Calculated properties

| Compound | Symmetry | System | Theory | Remark | Theoretical bandgap energy [eV] |
|---|---|---|---|---|---|
| InAlAsBi | Pmm2 | on the lattice of InAlAsSb | HSE06 | doubtful: the step to a band edge, which was taken from another method's bands, may not hold here | 0.00 |
| Li₂SbOF₅ | P3₁ | - | PW91 | - | 2.40 |